Simulation summary

* monoclinic HfO2(-111) chlorinated to 2.3 terminal and 6.9 bridging Cl per nm², surface Hf atom (bonded to 4 O and 3 Cl, and to O of the adsorbate; 1.9 Å below the adsorbate-free surface's top heavy atom) beside intact adsorbed HCOOH, coverage = 0.76/nm2: PBEsol ΔSCF on r²SCAN+rVV10 geometries (remark: its lab check passed, but had no case like this; less sure for a transition metal in a compound) core-level Hf 4f7/2 binding-energy shift (relative to the substrate's own line) 0.36 eV